Calculated properties

* NaZnSiO3(OH) (space group P212121): r2SCAN single-crystal elastic constant C44 32.4 GPa, single-crystal elastic constant C55 35.7 GPa, single-crystal elastic constant C66 26.6 GPa
* BaAgAuGeS<sub>4</sub> (space group C2, #5): r2SCAN+rVV10 and r2SCAN single-crystal elastic constant C11 86.6 GPa, single-crystal elastic constant C12 29.3 GPa, single-crystal elastic constant C13 37.6 GPa, single-crystal elastic constant C22 53.7 GPa, single-crystal elastic constant C23 28.1 GPa, single-crystal elastic constant C33 73.2 GPa
* zinc-blende BePo (space group F-43m): r2SCAN single-crystal elastic constant C11 84.6 GPa, single-crystal elastic constant C12 34.0 GPa, single-crystal elastic constant C44 42.8 GPa
* AgCuCdSiSe<sub>4</sub> (space group I-4, #82): r2SCAN single-crystal elastic constant C11 80.8 GPa, single-crystal elastic constant C12 54.7 GPa, single-crystal elastic constant C13 52.0 GPa, single-crystal elastic constant C33 72.6 GPa, single-crystal elastic constant C44 26.0 GPa, single-crystal elastic constant C66 27.1 GPa
* BaMg2Ga2N4 (space group Cm): r2SCAN single-crystal elastic constant C46 -2.5 GPa
* BiGaO<sub>3</sub> (space group R3c, #161): r2SCAN single-crystal elastic constant C11 247 GPa, single-crystal elastic constant C12 126 GPa, single-crystal elastic constant C13 40.3 GPa, single-crystal elastic constant C33 183 GPa, single-crystal elastic constant C44 35.9 GPa, single-crystal elastic constant C14 36.7 GPa
* IOF<sub>3</sub> (space group P2<sub>1</sub>2<sub>1</sub>2<sub>1</sub>, #19): r2SCAN+rVV10 and r2SCAN single-crystal elastic constant C44 26.1 GPa, single-crystal elastic constant C55 12.6 GPa, single-crystal elastic constant C66 18.4 GPa
* SrSi<sub>7</sub>N<sub>10</sub> (space group Pc, #7): r2SCAN single-crystal elastic constant C11 306 GPa, single-crystal elastic constant C12 130 GPa, single-crystal elastic constant C13 82.7 GPa, single-crystal elastic constant C22 298 GPa, single-crystal elastic constant C23 67.3 GPa, single-crystal elastic constant C33 335 GPa